Task: estimate the PBEsol on r2SCAN geometries result for Rh on Ni's site in NiSi2 (Fm-3m) (remark: not checked against measurements).
Answer: defect formation energy of dissolved Rh, chemical potentials fixed by bulk Rh and bulk Ni -0.56 eV

Task: estimate the PBEsol on rescaled r2SCAN geometries result for interstitial Cl in Nb (Im-3m) (most stable site, Cl next to 6 Nb, Cl taken from Cl2 gas) (remark: not checked against measurements).
Answer: heat of solution without zero-point correction 0.83 eV and energy of solution corrected for zero-point vibrations using r2SCAN frequencies 0.88 eV